DFT results

compound  symmetry  system  theory  remark  result
PtSSe  P3m1, no. 156  -  r²SCAN+D3(BJ)  -  mean atomic volume 19.6 Å3/atom
Pt2B  P63/mmc  -  HSE06  doubtful: it includes the strain energy of another functional's geometry  ΔHf -0.27 eV/atom
TaTi  P-3m1, no. 164  4:4 superlattice  vdW-DF-C09  -  mean atomic volume 17.4 Å3/atom
CuRh2W  I4/mmm, no. 139  -  AM05  -  DOS within ~0.4 eV of EF 0.502 states/eV per atom